compound; space group; case; functional; result
tetragonal Zr2Cu; I4/mcm; -; r2SCAN; total magnetic moment per atom 0.00 Bohr magnetons per atom
YPdAg; Cmcm; (010) surface; r2SCAN; E_surf 1.14 J m-2